DFT results

Formula, Space group, Functional, Result, experiment
copper(II) sulfide, F-43m, r²SCAN, density 4.59 g/cm³; energy above competing phases 14 meV/atom; states at Fermi level 0.83 per eV per atom, "CuS (covellite, P63/mmc): density = 4.7 g/cm³"
L21 MgNi₂Sb, -, r²SCAN, density 7.67 g/cm³; energy above competing phases 127 meV/atom; cohesive energy 3.59 eV/atom; states at Fermi level 0.39 per eV per atom, -
germanium carbide, R-3m, r²SCAN, density 5.71 g/cm³; cohesive energy 5.24 eV/atom, -
LiRuIn₂, Fm-3m, PBE, density 8.08 g/cm³; energy above competing phases 55 meV/atom; cohesive energy 3.39 eV/atom; states at Fermi level 0.52 per eV per atom, -
Ba₂ZrO₃F₂, I-4m2, r²SCAN+rVV10, density 5.55 g/cm³; energy above competing phases 316 meV/atom; cohesive energy 6.15 eV/atom, -
BeGa₂I₄, P2₁, r²SCAN, density 4.34 g/cm³; energy above competing phases 68 meV/atom; cohesive energy 2.52 eV/atom, -
rubidium hexaiodostannate, Fm-3m, r²SCAN+rVV10, density 4.58 g/cm³; energy above competing phases 11 meV/atom; cohesive energy 2.54 eV/atom, -
LaSnTaO₆, P321, PBEsol, density 7.31 g/cm³, -